Crystal & Space group & Method & Enthalpy of formation [eV atom⁻¹] \\
\hline
Pb3AuSbS5 & Cm & rev-vdW-DF2 & -0.39 \\
Be3BAs4 & I-42m & DFT-r2SCAN & 0.03 \\
Mo2O3(PO4)2 & Cm & r²SCAN+U & -2.13 \\
ScFeCo2 & Fm-3m & DFT-r2SCAN & -0.20 \\
Ga4GeAs3 & I-42m & DFT-r2SCAN & -0.27 \\
Lu2BC2 & I4/mmm & DFT-PBEsol & -0.53 \\
AuS (gold monosulfide) & C2/m & DFT-r2SCAN & -0.13 \\
Sn2SbAs2 & R-3m & vdW-DF3-opt2 & 0.00 \\